Simulation summary

We ran r2SCAN+rVV10 on a single Ag adatom on 3% biaxially tensile-strained Al(111) and found that its nearest-neighbor Al distance at the saddle point of the minimum-barrier hop is 2.50 Å, its perpendicular height at the transition state for the most favourable hop, referenced to the clean surface's highest atom is 1.80 Å, its net atomic charge from Bader analysis at the saddle of the easiest hop is -0.94 e and its absolute Hirshfeld spin moment of the adatom at the saddle point of the easiest hop is 0.00 μB.

When an orthorhombic (Pca2_1) HfO2(001) ferroelectric capacitor with W(110) electrodes at zero bias (8 cation planes thick, bcc W strained to fit the film, abrupt single-domain model, polarization counted from cubic fluorite, with 1 O added for each outermost cation at its top interface, polarized away from the top interface) is calculated with HSE06 band edges on the r2SCAN+rVV10 line-up (remark: this method missed its lab check), the φ_Bn at the interface where P points from the electrode into the film is 2.57 eV, the E_C − E_F at the interface that the polarisation points towards is 2.75 eV, the hole barrier height for polarization directed away from the interface is 3.57 eV and the hole Schottky barrier height with polarization pointing toward the interface is 3.39 eV.

We ran hybrid DFT (HSE06) on a •N≡Al2Ga dangling bond with an added F, near the interface of SiO2 on polar-face Al0.25Ga0.75N (1.0 Å deep in Al0.25Ga0.75N, interface 2, N-face (000-1) Al0.25Ga0.75N/SiO2) (remark: one site in one model; the site was built around H, so may be tight; a lower structure may be missing; the passivant doesn't stay bonded at the defect; the defect moves or rebonds away from this site; not checked against measurements) and found that its energy to release F into an interstitial site 4.8 Å into Al0.25Ga0.75N, Fermi level at the Al0.25Ga0.75N conduction-band minimum is 0.52 eV.

When the vapor-phase conversion of AlH2(CH3) and BH3 into AlH3 and BH2CH3 by exchange of ligands is calculated with ωB97X-D3(BJ), the length of the first reactant's aluminum–carbon bond undergoing reaction is 1.95 Å, the first-reactant Mayer bond order for the Al–C bond that undergoes reaction is 1.07, the Hirshfeld charge of Al in the first reactant is 0.52 e, the r(B-H) for the reacting bond of reactant 2 is 1.20 Å, the Mayer bond order of the reacting B-H bond in the second reactant is 0.98 and the q(B) (Hirshfeld, second reactant) is 0.18 e.

We ran ωB97M-V//ωB97X-D3(BJ) on the vapor-phase conversion of TiH2F2 and AlH3 into TiH3F and AlH2F by exchange of ligands (remark: not checked against measurements) and found that its ΔH_r(T = 298 K) is 42.2 kJ mol⁻¹, its reaction Gibbs free energy (T = 100 °C, p = 1 bar) is 39.0 kJ mol⁻¹, its reaction Gibbs free energy (T = 200 °C, p = 1 bar) is 38.1 kJ mol⁻¹, its reaction Gibbs free energy (T = 300 °C, p = 1 bar) is 37.2 kJ mol⁻¹ and its reaction Gibbs free energy (T = 400 °C, p = 1 bar) is 36.3 kJ mol⁻¹.

When an F atom (bonded to C; one of 6 alike) of intact adsorbed hexafluoroacetylacetone (enol) on hydroxylated hexagonal La2O3(0001) surface at a coverage of 10.0 OH nm⁻² (θ = 0.83 nm⁻²) is calculated with HSE06 ΔSCF on r2SCAN+rVV10 geometries (remark: its lab check passed, but had no case like this; one of several forms of this termination; the surface is metastable, as it has a lower form; a bond of the surface opens; a little less sure, as it converged slowly), the binding energy E_b of the fluorine 1s level with respect to the vacuum level of the surface without adsorbates (calibrated to one measured line) is 692.07 eV.

We ran DFT (r2SCAN) on a cubic B1 N1(100) slab (F-43m) (relaxed 1×1 slab, t = 18.0 Å, layer spacing d = 0.90 Å at the cut, as-cleaved B/N surfaces, N at 1.72 Å inward of the outermost atom on the N surface) (remark: may depend on the slab's thickness) and found that its vertical shift from the bulk lattice site (positive towards the vacuum) is -0.02 Å, its lateral atomic relaxation from the bulk-truncated position is 0.01 Å, its net Bader charge is -2.13 e, its minimum N-B distance is 1.549 Å and its magnetic moment on the atom is 0.04 μB.

We ran r2SCAN+rVV10 on the etch step HF(g) → F (on 1 Ti) + H (on 1 O), with the surface's Ti-F formed (HF splitting its H-F bond, starting over Ti and O) on fluorinated anatase TiO2 (001) with terminal F at 4.7 atoms per nm² (1.28 nm² surface cell) (remark: not checked against measurements; other bonds change too) and found that its ΔE of the same dissociation (separated reactants → most stable product found, not necessarily bonded as written) is -1.06 eV.

When interstitial hydrogen near the interface between Si3N4 and Si(001) (1.5 Å inside a-Si3N4 from interface 2, coordinated by 1 N (q = +1) or 1 Si (q = -1)) is calculated with TASK (remark: one site in one model; shallow levels aren't counted; its depth differs with its charge), the stable charge state q for E_F = E_V (Si) is 1 e and the stable charge state with the Fermi level at the conduction band minimum of Si is -1 e.

When the rhodium (100) surface with adsorbed CO (surface cell area 1.16 nm²) is calculated with RPBE//rev-vdW-DF2, the average binding energy per adsorbate at 12.0 per nm², with negative meaning bound is -1.27 eV and the average binding energy per adsorbate at 13.8 per nm², with negative meaning bound is -1.11 eV.

We ran LAK on r2SCAN geometries on an O atom (bonded to 1 In and 2 Ga; 3.26 Å from the defect) at an O vacancy (charge +2; the missing O was bonded to 1 In and 2 Ga; nearest metals Ga at 2.3 Å, Ga at 2.4 Å, In at 2.6 Å, Zn at 2.8 Å and Ga at 3.1 Å) in amorphous In-Ga-Zn oxide (In:Ga:Zn = 2:3:1) (remark: such values missed their lab check; a learned potential made the glass; includes a lasting rearrangement of the glass) and found that its electric quadrupole coupling constant C_Q of the O-17 nucleus is 3.91 MHz.

When the reaction SiHCl* → SiCl* + H* (decomposition of an adsorbed fragment; the group's H moves to a surface Ge atom that is bonded to its site) bridging neighbouring atoms of two dimers in one row (Si and Si) on otherwise adsorbate-free Si0.5Ge0.5(001) 2×1 surface, epitaxially strained to Si (−2.0%) (2.36 nm² surface cell) is calculated with HSE06-D3(BJ)//r2SCAN+rVV10 (remark: not checked against measurements; one random arrangement of the alloy; the reference surface relaxed to a lower form), the energy of reaction is 0.33 eV and the reaction energy to the product, at the best site found is -0.06 eV.

When the reaction Ni(HCOO)2* → Ni(HCOO)2(g) at the added Ni atom (originally bonded to 3 Ni) on Ni(111) with an adatom (1.30 nm² cell) is calculated with rev-vdW-DF2//r2SCAN+rVV10 (remark: not checked against measurements; a state may be metastable; another spin state is close in energy), the energy required for desorption of the etch product is 2.96 eV.

When initially unpassivated In0.5Ga0.5As(110) with chlorine adsorbed to an areal density of 11.0 atoms/nm² (1.46 nm² surface cell) is calculated with r2SCAN+rVV10 (remark: a rebuilt layer, which a real surface needn't reach; the alloy is an ordered stand-in), the avg. Bader partial charge prior to modification, surface Ga binding 2 added Cl is 0.67 e, the mean Bader charge of surface Ga bonded to 2 added Cl, after modification is 1.18 e, the average initial length of the Ga–As back bonds left unbroken by the modification, for surface Ga atoms that bond to 2 added Cl is 2.429 Å and the final mean length of surviving Ga–As back bonds at surface Ga coordinated by 2 added Cl is 2.473 Å.

When Hf replacing Al neighboring Hf replacing Al in corundum (Al2O3) (charge +1, spin 1/2, about D3 symmetry, nucleus: Al with 6 O at 1.81 to 2.00 Å, 2.92 Å from the atom with the most spin, mean of 6 alike) is calculated with hybrid DFT (HSE06), the ²⁷Al nuclear quadrupole coupling constant (NQCC) is 2.48 MHz, the nuclear quadrupole coupling asymmetry η is 0.71, the atomic spin population (Voronoi partitioning) is 0.002 electrons and the d contribution to the site's PAW-sphere spin magnetisation is 0.001 electrons.

We ran r2SCAN+rVV10//rev-vdW-DF2 on the iridium (100) surface with adsorbed CH3 (surface cell area 1.19 nm²) (remark: at best metastable in rev-vdW-DF2; a forced packing, past saturation) and found that its average binding energy per adsorbate at 13.4 per nm², with negative meaning bound is -1.21 eV.

When cleavage along the (11-20) plane of hexagonal Sc (P63/mmc) (cleaved between atomic layers spaced 1.67 Å apart) is calculated with DFT (r2SCAN) (remark: a lower, probably false magnetic state was set aside), the rigid-body separation energy E_sep at a crack opening of 1.05 Å is 0.980 J/m², the rigid-body separation energy E_sep at a crack opening of 1.4 Å is 1.385 J/m², the rigid-body separation energy E_sep at a crack opening of 1.9 Å is 1.875 J/m², the rigid-body separation energy E_sep at a crack opening of 2.6 Å is 2.336 J/m², the rigid-body separation energy E_sep at a crack opening of 3.6 Å is 2.644 J/m² and the unrelaxed cleavage energy at full separation is 2.789 J/m².

When gaseous Zr(iPr)(OMe)3 (name: isopropyltrimethoxozirconium) is calculated with G0W0@ωB97X-D3(BJ)//ωB97X-D3(BJ) (remark: not checked against measurements), the binding energy of occupied level 7, counted from the highest, with levels of like energy grouped is 13.2 eV, the binding energy of occupied level 8, counted from the highest, with levels of like energy grouped is 13.6 eV, the binding energy of occupied level 9, counted from the highest, with levels of like energy grouped is 14.4 eV, the binding energy of occupied level 10, counted from the highest, with levels of like energy grouped is 14.8 eV, the binding energy of occupied level 11, counted from the highest, with levels of like energy grouped is 15.0 eV and the binding energy of occupied level 12, counted from the highest, with levels of like energy grouped is 15.3 eV.

When an O vacancy near the SiO2/polar-GaN interfaces (6.1 Å into the amorphous SiO2 from interface 1, the Ga face, (0001), of GaN against SiO2, total charge 0, reaction: Si-Si + H2 → Si-H + H-Si) is calculated with DFT (r2SCAN) (remark: one path at one site in one model; may include a change elsewhere in the stack; not checked against measurements), the energy barrier from the initial state to the transition state is 1.99 eV, the back-reaction barrier, E_b,rev is 3.77 eV and the reaction energy is -1.78 eV.

We ran r2SCAN+rVV10 on cleavage along the (0001) plane of trigonal Pt1 Se2 (P-3m1) (1T, cut between planes spaced 2.70 Å apart, Se on both fracture faces) (remark: not checked against measurements) and found that its Griffith work of fracture after relaxation in a 1×1 in-plane cell (both fracture surfaces together) is 0.382 J/m², its sum of the unrelaxed surface energies of the two cleavage faces (γ_1 + γ_2) is 0.385 J/m², its maximum traction under rigid separation is 1.54 GPa and its opening displacement at peak traction is 0.9 Å.

We ran DFT (r2SCAN) on an O atom (bonded to 2 In and 2 Zn at 1.94 to 2.17 Å) in amorphous oxide of In and Zn in the atomic ratio 1:2 (defect-free, melt-quenched sample 3) (remark: such values missed their lab check; a learned potential made the glass) and found that its electric quadrupole coupling constant C_Q of the O-17 nucleus is -1.72 MHz and its asymmetry parameter of the nuclear quadrupole interaction is 0.85.

We ran RPBE on diffusion of the pair of substitutional Ta and a vacancy on Al sites along the Σ5 (210)[001] symmetric tilt grain boundary in L12 Al3Sc (remark: not checked against measurements) and found that its migration energy barrier in the [001] direction is 0.89 eV, its migration energy barrier in the [1-20] direction is 1.49 eV, its migration barrier along the easiest direction, referenced to bulk is -0.63 eV and its migration barrier in the easiest direction minus the bulk's, plus the segregation energy is -1.76 eV.

We ran DFT (r2SCAN) on vacancy-mediated migration of Sn in cubic C1 Ta1 (Fm-3m) (on the Ta sublattice, in a pair with one Ta vacancy) (remark: not checked against measurements; activation energies built on it missed their lab check) and found that its migration energy for three-dimensional diffusion is 5.18 eV and its highest transition-state energy among the impurity hops, referenced to the ground-state impurity–vacancy complex is 1.90 eV.

We ran hybrid DFT (HSE06) on Hg on Ti's site in tetragonal SrTiO3 (I4/mcm) (charge -1, spin 1/2, about C1 symmetry, nucleus: O with 1 Ti at 1.76 Å, 1 Hg at 2.26 Å and 3 Sr at 2.48 to 2.88 Å, 2.26 Å from the atom with the most spin) (remark: this charge is never the stable one; some of the distortion may be the host's own) and found that its isotropic ¹⁷O hyperfine constant A_iso is 9.50 MHz, its anisotropic ¹⁷O hyperfine coupling constant b (A∥ = a + 2b) is 0.45 MHz, its C_Q(¹⁷O) is 0.95 MHz, its nuclear quadrupole coupling asymmetry η is 0.72, its atomic spin population (Voronoi partitioning) is -0.007 electrons and its PAW-sphere s spin population of the atom is -0.001 electrons.

When H3PO4-facilitated water attack on cluster-modeled SiCN (Si(NH2)3-NHSi(CH3)3) with Si-N bond rupture in an aqueous medium (3 additional explicit water molecules, 1 M etchant, associative mechanism) is calculated with PBE0-D3(BJ)/SMD//B3LYP-D4 (remark: this method missed its lab check), the activation free energy from the separated reactants to the first transition state (Si–O bond formation) at 25 °C is -3.7 kJ mol⁻¹, the G_rel of the 2nd TS (2 H transfers, T = 25 °C, zero at isolated reactants) is -18.2 kJ mol⁻¹ and the ΔG of the second intermediate vs. separated reactants (adduct, 25 °C) is -61.9 kJ mol⁻¹.

When the attack of F⁻(aq) that cleaves the Ti–O linkage in Ti(OSiH3)2(OH)–OSiH3 (a molecular model of titanium silicate) (extra explicit waters: 3, etchant: 1 M, path: new group binds to the metal first) is calculated with ωB97M-V/C-PCM//B3LYP-D4 (remark: this method missed its lab check; includes the metal's uptake of water; the metal may hold too few waters; forms with a further bridge, which can be much lower, were left out), the Gibbs free energy of association of the separated reactants into the reactant complex at 25 °C is 11.4 kJ mol⁻¹, the activation free energy from the separated reactants to the first transition state (Ti–F bond formation) at 25 °C is 28.5 kJ mol⁻¹, the Gibbs free energy of the first intermediate (bond intact, new non-water ligand on the metal) relative to the separated reactants at 25 °C is -19.4 kJ mol⁻¹, the ΔG(separated reactants → TS2) at 25 °C (H transfer) is 37.2 kJ mol⁻¹, the G_rel of intermediate 2 after coordination of a new non-water ligand to the metal and before bond cleavage (25 °C, reference: separated reactants) is 15.5 kJ mol⁻¹ and the product-complex free energy at 25 °C, referenced to the free reactants is 7.3 kJ mol⁻¹.

We ran B3LYP-D4/C-PCM on the aqueous cleavage of the Si-N bond of Si(CH3)3-NHSiH3 (a cluster model of SiCN) by H3PO4 with H3O⁺ (3 further explicit waters, etchant at 1 mol/L, its parts already together, direct path with no adduct) (remark: this method missed its lab check; ωB97M-V's Si-N barriers are far below those from measured etch rates) and found that its free energy rise between the two structures that determine the ωB97M-V barrier (25 °C) is 49.1 kJ mol⁻¹.

When the reaction H2* → 2 H* on Si-terminated TaSi2(10-12) precovered with 15.7 H per nm² (surface cell area 1.53 nm²) is calculated with harmonic transition-state theory on optB88-vdW//rev-vdW-DF2 (remark: the same calculation in rev-vdW-DF2 missed its lab check on clean surfaces' barriers; the surface itself rearranges; the layer rearranges into a lower form than its reference; the layer has a lower arrangement that the search missed; counts from the reactant's rearranged layer; the search may have missed a lower arrangement of the layer; DFT didn't follow the whole path), the log10 k_fwd (s⁻¹) at 200 °C is -2.0, the log10 k_fwd (s⁻¹) at 300 °C is 0.0 and the log10 k_fwd (s⁻¹) at 400 °C is 1.4.

When an O atom (bonded to 2 In and 1 Ga; 3.34 Å from the defect) at an O vacancy holding one H (charge -1; as H on metal; the missing O was bonded to 1 In and 2 Zn; nearest metals Zn at 1.8 Å, In at 1.9 Å, Zn at 1.9 Å, In at 3.1 Å and Ga at 3.5 Å) in amorphous In-Ga-Zn oxide (In:Ga:Zn = 3:1:2) is calculated with LAK on r2SCAN geometries (remark: such values missed their lab check; a learned potential made the glass; it may ionize in a larger cell; metals trap two of the electrons, and in HSE06 such forms are almost never as stable as charge +1), the electric quadrupole coupling constant C_Q of the O-17 nucleus is 4.24 MHz.

When a Ga atom (neighbours O at 1.86, 1.86, 1.96, 1.97 and 1.99 Å; nearest metal Zn at 2.87 Å; 3.83 Å from the defect) at an O vacancy (charge +2; the missing O was bonded to 2 Ga and 1 Zn; nearest metals Ga at 2.2 Å, Zn at 2.5 Å, Ga at 2.9 Å, Ga at 3.0 Å and Ga at 3.2 Å) in amorphous InGaZnO_x (In/Ga/Zn molar ratio 1/4/1) is calculated with DFT (r2SCAN) (remark: not checked against measurements; a learned potential made the glass; includes a lasting rearrangement of the glass; without the cell's charged background, about 0.2 eV higher per unit of positive charge; with the core hole its sign may differ), the initial-state chemical shift of the Ga 1s binding energy from its mean in the defect-free film is -0.61 eV and the initial-state Ga 1s core-level binding energy shift relative to the same atom in the defect-free structure is -0.40 eV.

We ran r2SCAN+rVV10 + transition-state theory with a kT/h prefactor on an O vacancy near the interface of Al2O3 on In-terminated InP(001) (0.1 Å into the amorphous Al2O3 from interface 1, the upper cation-terminated (001) face of InP against Al2O3, total charge 0, reaction: the O vacancy + H2 → 2 H on its cations) (remark: one path at one site in one model; the products have a lower arrangement; not checked against measurements) and found that its log10 k_r (s⁻¹, ZPE-corrected, T = 125 °C) is 0.9 and its log10 k_r (s⁻¹, ZPE-corrected, T = 400 °C) is 6.0.

When Al on C's site next to Be on C's site in C (Fd-3m) (charge 0, spin 1/2, about Cs symmetry, nucleus: C with 4 C at 1.53 to 1.55 Å, 2.41 Å from the atom with the most spin) is calculated with hybrid DFT (HSE06), the A_iso(¹³C) is 16.5 MHz, the ¹³C anisotropic hyperfine parameter b (A∥ = a + 2b) is 4.36 MHz, the atomic spin population (Voronoi partitioning) is 0.031 electrons, the PAW-sphere s spin population of the atom is 0.003 electrons and the atomic p spin population ρ_p (PAW sphere) is 0.022 electrons.